## cubic RuGe2 in Fm-3m
MACE-MPA-0 (machine-learned potential) results
E_form: -0.05 eV per atom

## trigonal Hf3CN2 in P-3m1, (10-10) slab, 5.5 Å film
LDA results
N(E) within ~0.2 eV of EF: 0.531 states/eV per atom

## vanadium tetrafluoride (VF4), O substitutional on F (O_F) (1-fold site) in a sheet, 12.5% O
r2SCAN results
electron affinity χ: 7.44 eV

## cubic copper (Cu) in Fm-3m, (111) slab, 16.5 Å film
LDA (VWN) results
N(E) within ~0.2 eV of EF: 0.310 states/eV per atom

## ε-FeSi-type nickel monosilicide, (001) slab, 13.4 Å film
MACE-MPA-0 (machine-learned potential) results
γ_surf: 1.24 J/m2

## cubic ordered AgBr0.25Cl0.75 in Pm-3m
PET-OMAD-S+D3(BJ) (machine-learned potential) results
E_mix (ref. AgCl and AgBr, both Fm-3m): 5.130 meV atom⁻¹

## tetragonal gallium antimonide (GaSb) in I-4m2, (100) slab, 8.2 Å film
PBEsol results
E_vac − EF: 4.49 eV
measured: GaSb (F-43m): work function 4 eV (single crystal, (100) face, p-type)

## 2H-SiC in P63mc, (10-10) surface, 8.0 Å film, hydrogen-capped
PBE results
ionization potential: 5.00 eV

## Si6Ge5Sn in P1, O substituting for Ge (next to 3 Ge and 1 Si), 1 in 10
HSE06@PBE results
calculated largest eigenvalue gap in the neighborhood of the Fermi level: 0.657 eV
calculated electronic gap between occupied and empty levels: 0.657 eV

## rhombohedral Mg2AsI in R3m, (11-20) slab, 8.8 Å film
PET-MAD-S 1.6+D3(BJ) (machine-learned potential) results
γ_surf: 0.43 J/m2

## orthorhombic ordered Ge0.3Si0.7 in Imm2
revTPSS results
remark: doubtful: it includes the strain energy of another functional's geometry
E_form: 0.01 eV per atom

## CuIn2 in C2/m
PBE results
N(E) within ~0.2 eV of EF: 0.332 states/eV per atom
avg. Fermi velocity vF: 10.71 10⁵ m/s

## rhombohedral Co3PdSi4 in R3, Ga substitutional on Co (Ga_Co), 1 in 12
PET-OMat-S (machine-learned potential) results
ΔE_sub: 3.39 eV

## orthorhombic NiCuZn2 in Pmmm, (110) slab, 8.4 Å film
vdW-DF-C09 results
remark: doubtful: it includes the strain energy of another functional's geometry
γ_surf: 2.05 J/m2

## trigonal Cs3P2Cl9 in P-3m1
SevenNet-0 (machine-learned potential) results
E_form: -1.27 eV per atom

## monoclinic Hf2SnS6 in C2/m, freestanding sheet, 2 layers
r2SCAN+D3(BJ) results
energy of cleavage: 0.32 J/m2

## ScAlO3 perovskite in Pnma, (001) surface, 7.4 Å film
PBE results
remark: doubtful: it includes the strain energy of another functional's geometry
γ_surf: 1.58 J/m2

## AgTe2Se in I4/mmm
r2SCAN results
remark: doubtful: it includes the strain energy of another functional's geometry
E_mix (ref. AgTe3 and AgSe3, both Im-3m): -31.44 meV atom⁻¹

## D0a Cu3Al, (100) slab, 8.5 Å film
PBE results
E_vac − EF: 4.77 eV

## tetragonal ordered HgS0.5Te0.5 in P-4m2, neutral Te-on-Hg antisite defect (Te_Hg), under -0.5% of biaxial strain in the (001) plane, 32-atom cell, from the pure elements
r2SCAN results
remark: doubtful: it includes the strain energy of another functional's geometry
formation energy: 1.65 eV

## monoclinic CoPd3Ni2 in C2/m, (100) slab, 19.2 Å film
LDA results
avg. NN distance rNN: 2.520 angstrom
distance between the top and bottom atomic planes of the slab: 17.26 angstrom
minimum interatomic distance: 2.447 angstrom

## tetragonal ordered Hf0.125Zr0.875N in I4/mmm
PBE results
cell length a: 4.587 angstrom
lattice parameter c: 18.36 angstrom

## orthorhombic K2GeAs2 in Ibam, Se substitutional on As (Se_As), 25% Se
PBEsol results
cell length a: 7.000 angstrom
lattice parameter b: 13.24 angstrom
lattice parameter c: 6.521 angstrom
average distance from the dopant site to its 2 nearest neighbors: 2.628 angstrom
volume change per atom: 0.149 %

## orthorhombic Cs2PbO3 in Cmcm
PBEsol results
cell length a: 11.24 angstrom
lattice parameter b: 7.733 angstrom
lattice parameter c: 6.064 angstrom